When a single interstitial Bi atom in a-W50Si20N30 (relaxed from the largest voids, mean over sites) is calculated with PBEsol on r2SCAN geometries (remark: the same calculation in r2SCAN missed its lab check; a learned potential made the glass; other atoms move most in some hops; some hops don't start from their lowest state; some hops end in hardly any well; single hops understate the barrier to diffusion), the barrier of the easiest single hop is 2.77 eV and the solution energy at the easiest hop's saddle (against bulk Bi) is 4.50 eV.

We ran PBEsol on r2SCAN geometries on a single interstitial Re atom in a-Zr41Si11N48 (relaxed from the largest voids, mean over sites) (remark: the same calculation in r2SCAN missed its lab check; a learned potential made the glass; some hops don't start from their lowest state; single hops understate the barrier to diffusion) and found that its barrier of the easiest single hop is 1.29 eV and its solution energy at the easiest hop's saddle (against bulk Re) is 2.67 eV.

We ran r2SCAN on a single interstitial Y atom in a-W50Si20N30 (relaxed from the largest voids, mean over sites) (remark: this method missed its lab check; a learned potential made the glass; other atoms move most in some hops; a lower path may be missing; single hops understate the barrier to diffusion) and found that its barrier of the easiest single hop is 2.29 eV.

When an extra Zr atom in amorphous TaC (relaxed from the largest voids, mean over sites) is calculated with PBEsol on r2SCAN geometries (remark: the same calculation in r2SCAN missed its lab check; a learned potential made the glass; the glass settled further at some sites; single hops understate the barrier to diffusion), the barrier of the easiest single hop is 2.58 eV.

We ran PBEsol on r2SCAN geometries on an V atom dissolved interstitially in amorphous W36Si14N50 (relaxed from the largest voids, mean over sites) (remark: the same calculation in r2SCAN missed its lab check; a learned potential made the glass; the glass settled further at some sites; single hops understate the barrier to diffusion) and found that its barrier of the easiest single hop is 1.35 eV and its solution energy at the easiest hop's saddle (against bulk V) is 0.54 eV.

We ran PBEsol on r2SCAN geometries on an extra Na atom in amorphous Ru46W28N26 (relaxed from the largest voids, mean over sites) (remark: the same calculation in r2SCAN missed its lab check; a learned potential made the glass; the glass settled further at some sites; other atoms move most in some hops; single hops understate the barrier to diffusion) and found that its barrier of the easiest single hop is 1.48 eV and its solution energy at the easiest hop's saddle (against bulk Na) is 2.17 eV.